transition state in the aqueous oxidation of the Si-B bond of SiH2(OH)-BH3⁻ (a cluster model of boron-doped silicon) by H2O2 with HCl, 3 further explicit waters, etchant at 1 mol/L, its parts already together, one-step oxidation; at this point: Si-O forms, B-O forms, Si-B breaks, O-O breaks and H transfer; B3LYP-D4/C-PCM; Si-B distance (bond to the leaving group): 2.053 Å; magnitude of the imaginary frequency: 632 cm-1; Si-O distance (forming bond): 2.434 Å; angle between the forming bond and the bond to the leaving group: 69 degrees